Simulation summary

Crystal; Case; Functional; Remark; Result
gas-phase reaction AlMe2(CF3) → AlMe(CF3) + Me; -; a collision-limit estimate on PBE0-D3(BJ); not checked against measurements; "log10 of an upper bound on the high-pressure rate constant in s⁻¹ (200 °C) -19.4; log10 of an upper bound on the high-pressure rate constant in s⁻¹ (300 °C) -12.9; log10 of an upper bound on the high-pressure rate constant in s⁻¹ (400 °C) -8.4"
gas-phase reaction CrO2Br2 → CrO2Br + Br; -; a collision-limit estimate on r2SCAN-D4//PBE0-D3(BJ); not checked against measurements; "log10 of an upper bound on the high-pressure rate constant in s⁻¹ (200 °C) -13.0; log10 of an upper bound on the high-pressure rate constant in s⁻¹ (300 °C) -7.8; log10 of an upper bound on the high-pressure rate constant in s⁻¹ (400 °C) -4.1"
gas-phase reaction TeH(NEtMe) → TeH + NEtMe; -; a collision-limit estimate on PBE0-D3(BJ); "not checked against measurements; spin-orbit coupling is treated only roughly"; "log10 of an upper bound on the high-pressure rate constant in s⁻¹ (200 °C) 0.7; log10 of an upper bound on the high-pressure rate constant in s⁻¹ (300 °C) 3.6; log10 of an upper bound on the high-pressure rate constant in s⁻¹ (400 °C) 5.7"
the gas-phase reaction [Y(OSiMe3)3]2 → 2 Y(OSiMe3)3; -; a collision-limit estimate on ωB97M-V//PBE0-D3(BJ); not checked against measurements; "log10 of an upper bound on the high-pressure rate constant in s⁻¹ (200 °C) -8.0; log10 of an upper bound on the high-pressure rate constant in s⁻¹ (300 °C) -1.9; log10 of an upper bound on the high-pressure rate constant in s⁻¹ (400 °C) 2.3"
gas-phase reaction La(iPrCp)3 → La(iPrCp)2 + iPrCp; -; a collision-limit estimate on ωB97M(2)//PBE0-D3(BJ); not checked against measurements; "log10 of an upper bound on the high-pressure rate constant in s⁻¹ (200 °C) -26.5; log10 of an upper bound on the high-pressure rate constant in s⁻¹ (300 °C) -18.1; log10 of an upper bound on the high-pressure rate constant in s⁻¹ (400 °C) -12.2"
the gas-phase reaction Co(acac)(CO)2 → Co(acac)(CO) + CO; acac: acetylacetonato; a collision-limit estimate on CCSD(T)//PBE0-D3(BJ); "not checked against measurements; a ground state's spin is unsure; the program warned about an electronic state"; "log10 of an upper bound on the high-pressure rate constant in s⁻¹ (200 °C) 7.4; log10 of an upper bound on the high-pressure rate constant in s⁻¹ (300 °C) 9.2; log10 of an upper bound on the high-pressure rate constant in s⁻¹ (400 °C) 10.4"
gas-phase reaction [ZnCl(OMe)]2 → 2 ZnCl(OMe); -; a collision-limit estimate on ωB97M(2)//PBE0-D3(BJ); not checked against measurements; "log10 of an upper bound on the high-pressure rate constant in s⁻¹ (200 °C) -2.6; log10 of an upper bound on the high-pressure rate constant in s⁻¹ (300 °C) 1.2; log10 of an upper bound on the high-pressure rate constant in s⁻¹ (400 °C) 3.8"
gas-phase reaction Pt(PMe3)2 → Pt(PMe3) + PMe3; -; a collision-limit estimate on CCSD(T)//PBE0-D3(BJ); not checked against measurements; "log10 of an upper bound on the high-pressure rate constant in s⁻¹ (200 °C) -4.8; log10 of an upper bound on the high-pressure rate constant in s⁻¹ (300 °C) -0.7; log10 of an upper bound on the high-pressure rate constant in s⁻¹ (400 °C) 2.2"
gas-phase reaction Ti(NMe2)2(OiPr)2 → Ti(NMe2)(OiPr)2 + NMe2; -; a collision-limit estimate on CCSD(T)//PBE0-D3(BJ); not checked against measurements; "log10 of an upper bound on the high-pressure rate constant in s⁻¹ (200 °C) -15.0; log10 of an upper bound on the high-pressure rate constant in s⁻¹ (300 °C) -8.8; log10 of an upper bound on the high-pressure rate constant in s⁻¹ (400 °C) -4.5"
gas-phase reaction AlH2(SiH3) → AlH(SiH3) + H; -; a collision-limit estimate on ωB97M-V//PBE0-D3(BJ); not checked against measurements; "log10 of an upper bound on the high-pressure rate constant in s⁻¹ (200 °C) -22.3; log10 of an upper bound on the high-pressure rate constant in s⁻¹ (300 °C) -15.6; log10 of an upper bound on the high-pressure rate constant in s⁻¹ (400 °C) -10.9"
gas-phase reaction AlCl2(NEtMe) → AlCl2 + NEtMe; -; a collision-limit estimate on CCSD(T)//PBE0-D3(BJ); not checked against measurements; "log10 of an upper bound on the high-pressure rate constant in s⁻¹ (200 °C) -23.8; log10 of an upper bound on the high-pressure rate constant in s⁻¹ (300 °C) -16.3; log10 of an upper bound on the high-pressure rate constant in s⁻¹ (400 °C) -11.0"
gas-phase reaction PtBr → Pt + Br; -; a collision-limit estimate on ωB97M(2)//PBE0-D3(BJ); "not checked against measurements; spin-orbit coupling is treated only roughly; a ground state's spin is unsure; the program warned about an electronic state"; "log10 of an upper bound on the high-pressure rate constant in s⁻¹ (200 °C) -13.9; log10 of an upper bound on the high-pressure rate constant in s⁻¹ (300 °C) -8.9; log10 of an upper bound on the high-pressure rate constant in s⁻¹ (400 °C) -5.4"
gas-phase reaction AlMe2Cl(PH3) → AlMe2Cl + PH3; -; a collision-limit estimate on CCSD(T)//PBE0-D3(BJ); "not checked against measurements; at the collision or kT/h limit"; log10 of an upper bound on the high-pressure rate constant in s⁻¹ (400 °C) 13.1
gas-phase reaction B(SiMe3)3 → B(SiMe3)2 + SiMe3; -; a collision-limit estimate on PBE0-D3(BJ); not checked against measurements; "log10 of an upper bound on the high-pressure rate constant in s⁻¹ (200 °C) -16.3; log10 of an upper bound on the high-pressure rate constant in s⁻¹ (300 °C) -9.8; log10 of an upper bound on the high-pressure rate constant in s⁻¹ (400 °C) -5.2"
gas-phase reaction [LuMe3]2 → 2 LuMe3; -; a collision-limit estimate on ωB97M(2)//PBE0-D3(BJ); not checked against measurements; "log10 of an upper bound on the high-pressure rate constant in s⁻¹ (200 °C) -6.5; log10 of an upper bound on the high-pressure rate constant in s⁻¹ (300 °C) -2.1; log10 of an upper bound on the high-pressure rate constant in s⁻¹ (400 °C) 1.0"
the gas-phase reaction YCp3(NH3) → YCp3 + NH3; -; a collision-limit estimate on PBE0-D3(BJ); not checked against measurements; "log10 of an upper bound on the high-pressure rate constant in s⁻¹ (200 °C) 8.9; log10 of an upper bound on the high-pressure rate constant in s⁻¹ (300 °C) 10.3; log10 of an upper bound on the high-pressure rate constant in s⁻¹ (400 °C) 11.2"